## a-InGaZnO4 at a low density of 5.24 g/cm³, O atom (bonded to 1 In and 2 Ga at 1.88 to 2.23 Å), pristine, quenched model 1
DFT (r2SCAN) results
remark: such values missed their lab check; a learned potential made the glass
C_Q (e²qQ/h) of ¹⁷O: 4.60 MHz
η (EFG): 0.63